{"compound": "SiHBr* on Si-terminated t-WSi2(112)", "method": "RPBE//rev-vdW-DF2", "remark": "the same calculation in rev-vdW-DF2 missed its lab check; the surface itself rearranges", "reaction energy to form it from the gases SiH4, HBr and H2 [eV]": -0.98}
{"compound": "CH3CHC(C)O adsorbed on Mo(321)", "method": "optB88-vdW//rev-vdW-DF2", "remark": "the same calculation in rev-vdW-DF2 missed its lab check", "reaction energy to form it from the gases CH4, H2O and H2 [eV]": 2.18}
{"compound": "BBB adsorbed on the Si-terminated C54 TiSi2(111) surface", "method": "RPBE//rev-vdW-DF2", "remark": "the same calculation in rev-vdW-DF2 missed its lab check; the surface itself rearranges", "formation energy referenced to gas-phase BH3 and H2 [eV]": -1.44}
{"compound": "Ir(111) with adsorbed CH2CCHC", "method": "RPBE//rev-vdW-DF2", "remark": "the same calculation in rev-vdW-DF2 missed its lab check", "formation energy referenced to gas-phase CH4 and H2 [eV]": 5.06}
{"compound": "Ru(EtCp) adsorbed on Al-terminated RuAl(100)", "method": "r²SCAN+rVV10//rev-vdW-DF2", "remark": "the same calculation in rev-vdW-DF2 missed its lab check", "formation energy with Ru(s), CH4(g) and H2(g) as reference states [eV]": 6.75}
{"compound": "interstitial Cl in amorphous In-Zn oxide (In:Zn = 1:1)", "system": "mean over sites, Fermi level at the conduction band minimum, against ½Cl2", "method": "hybrid DFT (HSE06)", "remark": "a learned potential made the glass; not checked against measurements", "formation energy at charge -1 [eV]": -0.34}
{"compound": "O interstitial in amorphous Ga-Zn-O (Ga:Zn = 1:5)", "system": "site geometry at q = 0: peroxide, O(1)–Zn 1.93, 2.08 Å, O(2)–Zn 1.94, 1.98 Å, E_F = E_C, ½O2 reference", "method": "HISS", "remark": "a learned potential made the glass; not checked against measurements, and a related check on crystals missed; a single hole may be bound too weakly; one site in one model; a lower form of another sort isn't counted", "formation energy at charge -1 [eV]": -0.09}
{"compound": "CCHCHCC adsorbed on Ru(10-15)", "method": "rev-vdW-DF2", "remark": "this method missed its lab check", "formation energy referenced to gas-phase CH4 and H2 [eV]": 4.20}
{"compound": "AlH3F surface species on an Al3Ta(110) slab with aluminum termination", "method": "rev-vdW-DF2", "remark": "this method missed its lab check; some starts fell apart, so it may be short-lived", "formation energy with Al(s), HF(g) and H2(g) as reference states [eV]": -2.48}
{"compound": "Mo((CH3)3CN)2(CH3NCH2)(N(CH3)2) adsorbed on Si-terminated tetragonal MoSi2(112)", "method": "RPBE//rev-vdW-DF2", "remark": "the same calculation in rev-vdW-DF2 missed its lab check", "reaction energy to form it from solid molybdenum and gaseous CH4, NH3 and H2 [eV]": 13.22}
{"compound": "HCO on the (111) surface of rhodium precovered with 4.0 carbon atoms per nm²", "system": "A = 1.01 nm²", "method": "RPBE//rev-vdW-DF2", "remark": "the same calculation in rev-vdW-DF2 missed its lab check on clean surfaces", "reaction energy to form it from the gases CH4, H2O and H2 [eV]": 2.14}
{"compound": "single N2 molecule in an interstitial position in low-density (5.53 g/cm³) amorphous InGaZnO4", "system": "at the edge of a void, where it stays intact as N2 at net charge 0, neither N attached to a metal, electron chemical potential at the CBM, N2 gas reservoir", "method": "DD-PBE0", "remark": "a learned potential made the glass; not checked against measurements; without dispersion; one site in one model", "formation energy at charge 0 [eV]": 0.11}
{"compound": "Al(dmap) adsorbed on Ni(111)", "system": "dmap: 1-dimethylamino-2-propoxide", "method": "optB88-vdW//rev-vdW-DF2", "remark": "the same calculation in rev-vdW-DF2 missed its lab check", "E_f [Al(s)/CH4(g)/H2O(g)/NH3(g)/H2(g) references] [eV]": 1.01}
{"compound": "SiF2I adsorbed on Si-terminated ZrSi2(021) (axes c < a < b)", "method": "optB88-vdW//rev-vdW-DF2", "remark": "the same calculation in rev-vdW-DF2 missed its lab check", "ΔE_f [HF(g)/SiH4(g)/HI(g)/H2(g) reference] [eV]": -4.33}
{"compound": "cyclo[CCHCHCHCH] ring adsorbed on Si-terminated PtSi(011) (b < a < c setting)", "method": "optB88-vdW//rev-vdW-DF2", "remark": "the same calculation in rev-vdW-DF2 missed its lab check", "formation energy referenced to gas-phase CH4 and H2 [eV]": 5.28}
{"compound": "AlO adsorbed on W(110)", "method": "rev-vdW-DF2", "remark": "this method missed its lab check", "formation energy with Al(s), H2O(g) and H2(g) as reference states [eV]": -2.07}